compound, symmetry, case, theory, remark, result, measured
Au10SrRb, No. 191, -, SCAN, doubtful: it includes the strain energy of another functional's geometry, E_form -0.38 eV per atom, -
β-Si3N4, P63/m, "(0001) surface, 5.8 Å film", HSE06@PBE, -, CBM depth below vacuum 3.35 eV, Si3N4 (amorphous): electron affinity = 2 eV
Si3Ge2Sn, No. 156, -, SevenNet-l3i5 (machine-learned potential), -, B0 67 GPa, -
InGaAl3Sb5, Cm, -, rev-vdW-DF2, -, E_form -0.16 eV per atom, -
PbSn3Si4C5Ge3, No. 6, -, PBEsol, -, mean atomic volume 17.2 Å3/atom, -
WTaN2, No. 25, "O_N (next to 4 Ta and 2 W), with 12.5% oxygen", TPSS, -, density of electronic states g(E) within roughly 0.4 eV on either side of the Fermi level 0.393 states/eV per atom, -
TaVC2, No. 166, "W_Ta, 1/7 substitution", WC, doubtful: it includes the strain energy of another functional's geometry, substitution energy 1.57 eV, -
In3PAsSb(100) surface, No. 44, thickness t = 6.5 Å, PBE, doubtful: it includes the strain energy of another functional's geometry, γ_surf 0.45 J/m², -
fcc platinum(110) surface, -, thickness t = 9.7 Å, r²SCAN, -, workfunction 5.23 eV, "work function = 5.5 eV (single crystal, (110) face)"
Pd2Co3, No. 139, -, MACE-MPA-0 (machine-learned potential), -, mean atomic volume 12.9 Å3/atom, -
Al3NiRu(100) surface, No. 107, thickness t = 6.1 Å, PBEsol, -, γ_surf 2.48 J/m², -
ordered Na2S0.5Se0.5(101) surface, No. 123, thickness t = 11.5 Å, r²SCAN, -, IP 4.17 eV, -
PbSn2Si, No. 11, "As_Pb, 1/8 substitution", LDA, doubtful: it includes the strain energy of another functional's geometry, substitution energy -0.14 eV, -
BiSc2LaO6, No. 146, "Zr_Sc (site 2 of 2), with 25% zirconium", HSE06, doubtful, total magnetic moment per cell 0.000 Bohr magnetons; maximum local spin moment 0.000 Bohr magnetons, -
theta-CuAl2(101) surface, No. 140, thickness t = 3.8 Å, PBE, -, mean nearest-neighbour distance 2.485 Å; geometric slab thickness excluding atomic radii 2.311 Å; shortest interatomic contact 2.464 Å, -
WTaS3Se, No. 156, -, LDA, doubtful, density of electronic states g(E) within roughly 0.4 eV on either side of the Fermi level 0.344 states/eV per atom, -
GeSSe, No. 156, "As_Se, 1/9 substitution", PBE+D3(BJ), -, unit cell dimension a 3.474 Å; lattice constant c 5.930 Å; average of the 3 shortest interatomic distances from the doping site 2.585 Å; relative change in volume per atom -0.338 %, -
CaCo2As2, I4/mmm, "Ge substituting for As, 10% Ge", PBEsol, "doubtful: the average over energy may be far from the value at the Fermi level itself, and can even change the other way", spin polarization near the Fermi level 8.51 %, -
ZrLa4Si2O12, No. 148, -, r²SCAN, doubtful: the cell and its end members may not have kept one structure, mixing energy relative to La4Zr3O12 and La4Si3O12 in the R-3 structure 7.995 meV/atom, -
β-nickel(II) sulfide, -, "Ni_S^{0}, 30-atom simulation cell", PBE, -, density of electronic states g(E) within roughly 0.4 eV on either side of the Fermi level 0.591 states/eV per atom, -
Fe2Cu4PtNi, Amm2, -, revTPSS, doubtful: it includes the strain energy of another functional's geometry, E_form 0.04 eV per atom, -
ordered In0.4Ga0.6Sb(100) surface, No. 44, thickness t = 4.4 Å, MACE-MPA-0 (machine-learned potential), -, γ_surf 0.35 J/m², -
GaIn3Se3S, No. 8, "free-standing 2D crystal, 1L", rev-vdW-DF2, -, average electron effective mass 0.20 m_0, -
NaCl-type thallium bromide(110) surface, -, thickness t = 4.6 Å, PBEsol, -, CBM depth below vacuum 2.33 eV, -